Computed values

formula & symmetry & case & theory & remark & cleaving energy [J/m2] \\
\hline
TiSnSSe3 & Pm & isolated sheet, 1 layer & LDA & - & 0.29 \\
CdI2-type hafnium diselenide & - & isolated sheet, 2 layers & LDA & - & 0.23 \\
GeSb2Se2Te2 & R3m & isolated sheet, 2 layers & rVV10 & - & 0.68 \\
SnGeBi4Te8 & C2/m & isolated sheet, 2 layers & rVV10 & - & 0.42 \\
1T-platinum diselenide & P-3m1 & isolated sheet, 2 layers & PBE+D3(BJ) & - & 0.72 \\
ordered W0.5Mo0.5O3 & Amm2 & isolated sheet, 3 layers & rev-vdW-DF2 & - & 0.31 \\
GeSb2SeTe3 & R3m & isolated sheet, 1 layer & LDA & - & 0.41 \\
ordered Ge0.5Si0.5P & Cm & isolated sheet, 2 layers & PBE+D3(BJ) & doubtful & 0.57 \\
WMoS2Te2 & Cm & isolated sheet, 3 layers & PBE+D3(BJ) & - & 0.84 \\
CdCl2 & R-3m & sheet, 4 layers & PBE+D3(BJ) & - & 0.20 \\
MoAsBr & R3m & isolated sheet, 4 layers & LDA & - & 0.75 \\
VPBr & P3m1 & isolated sheet, 3 layers & PBE+D3(BJ) & - & 0.62 \\
HfSeTe & P3m1 & isolated sheet, 5 layers & PBE+D3(BJ) & - & 0.45 \\
BiSbSeTe2 & R3m & isolated sheet, 3 layers & LDA & - & 0.38 \\
3R-MoSSe & R3m & sheet, 1 layer & LDA & - & 0.23 \\
r-BN & R3m & sheet, 4 layers & r2SCAN+rVV10 & - & 0.42 \\
MoSeTe & R3m & sheet, 1 layer & PET-OMAD-S+D3(BJ) (machine-learned potential) & - & 0.99 \\
ordered Cd0.5Zn0.5Cl2 & C2/m & isolated sheet, 1 layer & PBE+D3(BJ) & - & 0.20 \\
CdI2-type hafnium disulfide & - & isolated sheet, 2 layers & PBE+D3(BJ) & - & 0.41 \\
BiSbTe3 & P2/m & isolated sheet, 1 layer & r2SCAN+D4 & doubtful: it includes the strain energy of another functional's geometry & 0.20 \\
PbSnI6 & R3 & isolated sheet, 2 layers & PBE+D3(BJ) & - & 0.23 \\
In2O2ClBr & Pmm2 & sheet, 1 layer & LDA & - & 0.24 \\
Sn3S2 & P21/m & isolated sheet, 1 layer & rev-vdW-DF2 & - & 0.35 \\
3R-molybdenum disulfide & - & isolated sheet, 2 layers & LDA & - & 0.38 \\
Hf2TiS6 & C2/m & isolated sheet, 2 layers & PBE+D3(BJ) & - & 0.45 \\
ordered FeSe0.25Te0.75 & Amm2 & isolated sheet, 1 layer & PBE+D3(BJ) & - & 0.57 \\
ZnGeCl6 & C2 & isolated sheet, 1 layer & r2SCAN+D3(BJ) & - & 0.19 \\
HfNBr & Pmmn & sheet, 2 layers & PBE+D3(BJ) & - & 0.26 \\
CdI2-type titanium ditelluride & - & isolated sheet, 3 layers & LDA & - & 0.46 \\
Ga3SeS2 & C2/m & sheet, 3 layers & RPBE+D4 & - & 0.44 \\
Bi3SbTe6 & Pm & sheet, 2 layers & PET-MAD-S 1.6+D3(BJ) (machine-learned potential) & - & 0.32 \\
InGaSeTe & Cm & isolated sheet, 2 layers & PET-OMAD-S+D3(BJ) (machine-learned potential) & - & 0.77 \\